Calculated properties

When Rh3IrSn4 (Pm) is calculated with DFT (r2SCAN), the states at the Fermi level is 0.39 per eV per atom.
When Ir4LaSr (F-43m) is calculated with DFT (r2SCAN), the formation energy is -0.56 eV per atom.
When ordered TiTa0.5Nb0.5 (F-43m) is calculated with DFT (r2SCAN), the mean Bader charge (Ti) is 0.82 e, the mean Bader charge (Ta) is -1.06 e and the mean Bader charge (Nb) is -0.58 e.
When K2NiCl3F (Immm) is calculated with r²SCAN+U, the energy above hull is 25 meV/atom and the density is 2.78 g/cm³.
We ran r²SCAN+SOC on SrCa2WO6 (R-3) and found that its valence spin splitting is 0.00 meV, its valence spin splitting coefficient α is 0.00 eV Å, its conduction split off energy is 0.47 eV, its conduction spin splitting is 0.00 meV and its conduction spin splitting coefficient α is 0.00 eV Å.
When MnZnTe2 (P-4m2) is calculated with r²SCAN+rVV10, the distance to the next valence band of its spin is 0.00 eV.
When PtNi2 (Immm) is calculated with DFT (r2SCAN), the mean interband ε2 from 800 to 2500 nm is 42.
When Ra2CuP2O8 (C2/m) is calculated with r²SCAN+U, the sizes of spin moments (with spin-orbit coupling, Cu) is 0.72 μB.
When ordered NbAs0.5P0.5 (Imm2) is calculated with DFT (r2SCAN), the mean Bader charge (Nb) is 1.18 e, the mean Bader charge (As) is -1.09 e and the mean Bader charge (P) is -1.26 e.
We ran DFT (r2SCAN) on ZnMg2Sb2 (Ibam) and found that its nearest neighbours (Zn–Sb) is 2.73 Å and its nearest neighbours (Mg–Sb) is 2.89 Å.
When BiTi4Sb (I4mm) is calculated with DFT (r2SCAN), the absorption of a small sphere in water (400 to 700 nm) is 15 μm²/μm³ and the absorption of a small sphere in water (700 to 1350 nm) is 5.8 μm²/μm³.
We ran DFT (r2SCAN) on AgZr2La (P4mm) and found that its reflectance (450 nm) is 56 %, its reflectance (550 nm) is 64 %, its reflectance (633 nm) is 62 % and its reflectance (650 nm) is 63 %.